First-principles data

Within PET-OMat-S (machine-learned potential), InBP2 [P3m1] is found to have a bulk elastic modulus of 80 GPa.

Within PBE+D3(BJ), Sn4TiS10 [C2/m] is found to have a length of lattice vector a of 21.94 Å, a cell length b of 3.610 Å, a lattice parameter c of 8.572 Å, a theoretical density of 4.304 g/cm3, an average nearest-neighbor distance of 2.530 Å and a β (conventional cell) of 106.6 deg.

The (110) surface of nickel disilicide (NiSi2) [Fm-3m] (9.5 Å thick film) was studied in PBEsol, where its DOS within ~0.2 eV of EF equals 0.321 states/eV per atom.

Within r2SCAN0, the (11-20) surface of scandium aluminate (ScAlO3) [R3c] (5.1 Å thick film) is found to have a calculated VBM–CBM gap of 6.6 eV.

Within PBEsol, the O_N defect in tantalum nitride (TaN) [P-3m1] (1-in-18 doping, with -1.5% equibiaxial strain parallel to (0001)) is found to have an energy of substitution of -1.1 eV.

The Se_Br defect in Cs4Cl3Br [Pmmm] (1/4 substitution) was studied in LDA, where its energy of substitution equals 3.3 eV.

Within r2SCAN+D3(BJ), W3MoS8 [R3m] is found to have a length of lattice vector a of 6.343 Å, a lattice parameter c of 18.52 Å, a theoretical density of 6.979 g/cm3, an average nearest-neighbor distance of 2.402 Å and an average spacing between neighboring layers of 6.172 Å.

The Cl_O defect (next to 1 Ga) in GaTlZnO4 [R3m] (1/16 substitution) was studied in SevenNet-l3i5 (machine-learned potential), where its energy of substitution equals 2.1 eV.

Within PBEsol, the neutral Ni_Hf defect in NiHfGe [I-4m2] (+2% biaxial strain in the (001) plane of the ordered structure, 24-atom supercell) is found to have an average outward displacement of the defect's nearest neighbors of -0.044 Å and a maximum host-atom displacement of 0.073 Å.

Within PW91, a neutral W vacancy (site 2 of 2) in W3MoSi8 [Cmmm] (36-atom cell) is found to have a DOS within ~0.4 eV of EF of 0.133 states/eV per atom.

Within PBEsol, a neutral N vacancy (next to 2 Ti and 4 Zr) in Zr2Ti3N5 [C2/m] (30-atom cell, from the pure elements) is found to have an E_f of 3.2 eV.

Within SCAN, Sn3SiGe2C6 [Cm] (remark: doubtful: it includes the strain energy of another functional's geometry) is found to have a formation energy referenced to the R3m phases of SnSiC2 and SnGeC2 of -3.642 meV per atom.

The (100) surface of In5P2As2Sb [I-4m2] (4.3 Å thick film) was studied in LDA, where its average nearest-neighbor distance equals 2.532 Å, its z_max − z_min of the slab's atomic positions equals 4.407 Å and its minimum atomic pair distance r_min equals 2.457 Å.

Within r2SCAN, the (100) surface of AlGa3Ni2La2 [Cmmm] (4.2 Å thick film) is found to have a work function φ of 3.4 eV.

A neutral P-on-Ga antisite in GaAlP2 [I-42d] (32-atom cell, from the pure elements) was studied in PBEsol, where its E_f equals 2.5 eV.

Within LDA+U, the (010) surface of titanium orthosilicate (TiSiO4) [Cmmm] (9.5 Å thick film) is found to have an electron affinity (EA) of 6.8 eV.

Within r2SCAN, the (010) surface of AlInN2 [Cm] (6.6 Å thick film) is found to have a calculated direct band gap of 1.480 eV. In the lab, Al0.5In0.5N (alloy, wurtzite, P63mc) shows an optical gap of 2.56 eV (film, sputtered on sapphire, degenerate n-type 10^20-10^21 cm-3, Burstein-Moss shifted).

The In_Cd defect in HgCdSeTe [R3m] (1/7 substitution) was studied in PBEsol, where its length of lattice vector a equals 4.481 Å, its lattice parameter c equals 21.93 Å, its average distance from the dopant site to its 4 nearest neighbors equals 2.759 Å and its relative change in volume per atom equals 0.826 %.

The (11-20) surface of CdSnTe2 [R-3m] (8.7 Å thick film) was studied in WC, where its ionization energy equals 4.4 eV.

Within HSE06@PBE, the (0001) surface of phenacite-type germanium nitride (6.2 Å thick film) is found to have a calculated VBM–CBM gap of 2.3 eV.

Within PET-OMAD-S+D3(BJ) (machine-learned potential), the (11-20) surface of AlGaInN3 [P3m1] (6.5 Å thick film) is found to have a γ_surf of 2.0 J m⁻².

The (100) surface of Ga3P2As [I-4m2] (5.8 Å film) was studied in PBE (remark: doubtful: it includes the strain energy of another functional's geometry), where its γ_surf equals 0.7 J m⁻².

Within PBEsol, the neutral As_i defect in filled skutterudite Os4LaAs12 (calculated in a cell of 34 atoms) is found to have a DOS within ~0.4 eV of EF of 0.098 states/eV per atom.

Within LDA, the neutral V_Cu defect in Cu2CaO3 [Pmmn] (supercell size: 24 atoms, reference: pure elements) (remark: doubtful: it includes the strain energy of another functional's geometry) is found to have an E_f of 1.2 eV.